Calculated properties

compound, symmetry, case, functional, result, measured
PbTe, P63/mmc, +2% uniaxial strain along [0001], HSE06+BSE, median optical transition energy 2.393 eV, -
TaSe2, Fmm2, biaxially strained by -1% in the (010) plane, r2SCAN+D3(BJ), a-axis length 3.423 Å; b 13.07 Å; cell length c 5.895 Å; mass density 8.539 g/cc; mean NN distance 2.581 Å; minimum first-shell distance around Se 2.581 Å, "unstrained TaSe2 (2H, P63/mmc): density = 8.66 g/cm³"